At the RPBE//rev-vdW-DF2 level, the reaction Si3H8* → SiH3SiH2SiH2* + H* on Co/Si-terminated CoSi(100) precovered with 1.9 (Cp) per nm² (1.56 nm² cell) (remark: an adsorbate has partly split) shows a reverse activation barrier from the separately adsorbed products of 0.68 eV.
At the harmonic transition-state theory on rev-vdW-DF2 level, the dissociation step *CCN → *CN + *C on the (111) facet of NiSi terminated by both Ni and Si (remark: this method missed its lab check on barriers; the surface itself rearranges) shows a log10 of the backward rate constant in s⁻¹ (300 °C, per site at unit coverages) of 0.7.
According to DLPNO-CCSD(T)/CBS//B3LYP-D4 plus ωB97M-V/SMD solvation, the aqueous cleavage of the Si-Si bond of Si(SiH3)F2-SiH3 (a cluster model of silicon) by HF2⁻ (1 further explicit water, etchant at 1 mol/L, associative path) (remark: this method missed its lab check; in ωB97M-V/SMD it lies below a neighboring minimum, so is no barrier from that side; with so few waters the separated reactants lie too high, so the etchant seems too reactive) has a Gibbs energy of the third transition state relative to the separated reactants (Si-F forms and 2 H transfers, 25 °C) of 58.4 kJ/mol.
At the PBEsol level, the band of the Hf-N stretch of N bonded to two C and Hf (mixed with the skeletal bend at N bonded to two C and Hf; the lower in wavenumber of 2 such; one mode per cell) at the reacting site before the step O-Hf(C5H5)(NMe2)2* → O-HfH(C5H5)(NMe2)* + MeN=CH2 (earlier: HfCp(NMe2)3 binds at O-H and loses NMe2 as HNMe2) on α-cristobalite SiO2(101) with 4.9 single silanols per nm² (1.6 nm² cell) shows a mean length of the stretching bonds of 2.143 Å.
According to PBEsol, the band of the symmetric Mo-C stretch of CH3 bonded to three Mo (one mode per cell) at the reacting site before the step Me* + H* → CH4 (earlier: CH4 dissociates at a bond to H) on pristine Mo(110) slab (1.1 nm² cell) (remark: not checked against measurements) has an infrared intensity (per cell, field normal to the surface) of 0.0 km/mol.
According to r2SCAN, substitutional Co on Al sites at the RuAl(110)/3C-SiC(111) interface (Si-terminated SiC) (one solute atom per 1.64 nm², matched at 13:20 surface cells, rotated by 16.1°, SiC strained by 0.8% and -1.3%) (remark: this method missed its lab check; an idealized interface, with no sites tried inside the SiC) has a Rice-Wang change in the work of separation per solute atom (negative if embrittling) (solute on the RuAl fracture surface) of 0.54 eV and a change in the work of separation per area (solute on the RuAl fracture surface) of 0.05 J/m².
At the DD-PBE0 on HSE06 geometries level, F incorporated on the O sublattice next to F incorporated on the O sublattice in cubic yttrium sesquioxide (charge -1, spin 1/2, about C1 symmetry, nucleus: Y with 4 O at 2.19 to 2.34 Å and 1 F at 2.34 Å, with the most spin) (remark: hardly checked against measurements for such a metal; the orbital term is left out, and may be large; the isotropic part lacks core polarization) shows an isotropic ⁸⁹Y hyperfine coupling a of -53.0 MHz and an axial ⁸⁹Y hyperfine coupling b (A∥ = a + 2b) of -2.90 MHz.
According to HSE06 ΔSCF on r²SCAN geometries, an O atom (neighbours Ga at 1.87 Å (which has 4 O), Ga at 1.90 Å (4 O), Ga at 1.91 Å (4 O); 2.51 Å from the defect) at an O vacancy (charge 0; the missing O was bonded to 2 Ga and 1 Zn; nearest metals Ga at 1.6 Å, Zn at 1.8 Å, Ga at 2.3 Å, Ga at 2.5 Å and Zn at 3.4 Å) in amorphous Ga-Zn mixed oxide with a molar Ga-to-Zn ratio of 2:1 (remark: not checked against measurements; a learned potential made the glass) has a core-level O 1s binding-energy shift (relative to its element's mean in the defect-free film) of 0.87 eV.